Calculated properties

## Ce2BeSiC in P21/m, No. 11
r²SCAN results
formation energy per atom: -0.50 eV atom⁻¹

## KBi(C2O4)2·5H2O in Fdd2, No. 43
r²SCAN+rVV10 results
elastic constant C11: 59.3 GPa
elastic constant C12: 20.9 GPa
elastic constant C13: 22.4 GPa
elastic constant C22: 61.9 GPa
elastic constant C23: 51.0 GPa
elastic constant C33: 52.1 GPa

## Ag3Zn2F7 in I4/mmm
r²SCAN results
electron effective mass in the ab plane: 0.45 mₑ
effective electron mass in the c direction: 0.43 mₑ

## CoPt2 in Cm, No. 8
r²SCAN results
mean Bader atomic volume of cobalt: 10.4 Å3
mean Bader atomic volume of platinum: 16.1 Å3

## LiDySe2 in R-3m, No. 166
r²SCAN results
remark: 4f levels left out
energy above hull (E_hull): 0.0 meV atom⁻¹
ρ_calc: 5.89 g/cc

## C5H4CuN2O4 in P21/c
r²SCAN+rVV10 shifted to the HSE06 gap results
direct optical absorption onset E_onset at 1 μm⁻¹: 3.83 eV
theoretical E_onset − Eg: 0.01 eV
direct optical absorption onset E_onset at 10 μm⁻¹: 4.63 eV
direct-transition absorption coefficient α(589 nm): 0.00 per μm
ideal PCE at 0.5 μm absorber thickness (direct transitions only): 0.2 %

## PdIr3Se8 in C2/m, No. 12
r²SCAN+rVV10 results
Drude plasma energy ħΩ_p: 3.48 eV
Fermi velocity vF (rms): 4.63 ×10⁵ m/s
ρλ: 20.2 ×10⁻¹⁶ Ω m²
minimum plasma frequency: 2.85 eV
maximum plasma frequency: 3.84 eV
figure of merit ρλ along the optimal transport axis: 17.8 ×10⁻¹⁶ Ω m²

## MgTiPd2Cu2Al2 in P-4m2
r²SCAN results
imaginary part of the interband dielectric function at 0.5 eV: 70
imaginary part of the interband dielectric function at 0.75 eV: 38
imaginary part of the interband dielectric function at 1 eV: 19
imaginary part of the interband dielectric function at 1.25 eV: 21
imaginary part of the interband dielectric function at 1.5 eV: 23
imaginary part of the interband dielectric function at 2 eV: 17

## K2Pb3F8 in C2/m, No. 12
HSE06 results
theoretical electronic band gap: 4.49 eV

## La2YRh4Ge3 in P-4m2, No. 115
r²SCAN results
4d orbital population per Rh atom (occupied states): 8.4
occupied Rh 4d band center relative to the Fermi level: -2.62 eV
4s orbital population per Ge atom (occupied states): 1.3
occupied Ge 4s band center relative to the Fermi level: -9.11 eV
4p orbital population per Ge atom (occupied states): 2.8
occupied Ge 4p band center relative to the Fermi level: -3.17 eV

## C15H20BrNO3 in P21, No. 4
r²SCAN+rVV10 results
mean Bader charge on carbon atoms: 0.14 e
mean Bader charge on hydrogen atoms: 0.09 e
mean Bader charge on oxygen atoms: -1.05 e
mean Bader charge on nitrogen atoms: -0.78 e
mean Bader charge on bromine atoms: -0.09 e

## ScMo2 in P63/mmc, No. 194
r²SCAN results
CIE 1976 lightness: 82
CIELAB a* (+ red, − green): 4
b*: 4
CIELAB chroma: 6